DFT results

Ga₅Al in P2₁/m, no. 11 by r2SCAN -> minimum Ga–Ga interatomic distance 2.69 angstrom, shortest Ga–Al distance 2.71 angstrom
SrNiIrAs₂ in I4̄m2, no. 119 by r2SCAN -> occupation n_4p per As atom 3.9, band center ε_4p − E_F of occupied As states -4.36 eV
antiperovskite trisodium oxybromide by r2SCAN -> average electron effective mass 0.34 m₀
Ca₄AgAu₃ in I4/mmm, no. 139 by r2SCAN -> computed E_gap 0.00 eV
K₃NpCl₇ in Cm, no. 8 by HSE06 -> computed minimum vertical gap between the valence and conduction bands 3.21 eV
La₂GdMg₃Pt₂Au in Amm2, no. 38 by r2SCAN -> Fermi-level density of states g(E_F) in the presence of SOC 0.72 per eV per atom
SrPtZnGa₂ in I4̄m2, no. 119 by r2SCAN -> ħω_p 5.83 eV, RMS Fermi velocity 7.56 ×10⁵ m/s, ρλ 11.3 ×10⁻¹⁶ Ω m², lowest plasma frequency ω_p 5.51 eV, ω_p,max 5.99 eV, ρ_0λ along the best axis 10.4 ×10⁻¹⁶ Ω m²
Y₃Fe₂Ge₃ in Cmcm, no. 63 by r2SCAN -> average partial charge on yttrium by Bader partitioning 1.57 e, average partial charge on iron by Bader partitioning -0.20 e, average partial charge on germanium by Bader partitioning -1.44 e
Ba₂HOAt in C2/m, no. 12 by r2SCAN shifted to the HSE06 gap+SOC -> n (λ = 589 nm, E at 21° to a) 2.06, refractive index n for 589 nm light polarised at 49° to the c axis 2.10, refractive index n_b at 589 nm 2.10
Y₅RuCu₄ in P4/mmm, no. 123 by r2SCAN -> unscreened Drude plasma energy 4.43 eV, minimum unscreened plasma energy over polarizations 4.15 eV, position of the lowest plasmon resonance 12.07 eV, plasmonic figure of merit −ε′/ε″ at 633 nm 0.25, solar absorptance α_s (opaque) 41 %, luminous transmittance of a 10 nm thick film 39 %
GeBi₂Po₄ in R3̄m, no. 166 by r2SCAN+rVV10 -> volume 34.1 Å³ per atom
Ca₃Si₄P₆ in P2₁/m, no. 11 by r2SCAN -> E(VB) − E(VB−1) 0.15 eV
Y₂MgGe₂ in P4/mbm, no. 127 by r2SCAN -> average QTAIM atomic volume of Y 17.4 Å³, average QTAIM atomic volume of Mg 13.2 Å³, average QTAIM atomic volume of Ge 32.0 Å³
Li4Np3S8 in R-3m by r2SCAN shifted to the HSE06 gap -> zero-frequency electronic refractive index 2.30, electronic dielectric constant 5.28, 589 nm refractive index 2.46, Δn (long-wavelength limit) 0.224, optical birefringence at 589 nm 0.322, direct optical absorption onset E_onset at 1 μm⁻¹ 2.53 eV
YbOsSi in P4/nmm, no. 129 by r2SCAN -> formation energy from the elements -0.62 eV per atom
AlNSeBr₃ in P2₁/c, no. 14 by r2SCAN+rVV10 -> E(VB) − E(VB−1) 0.00 eV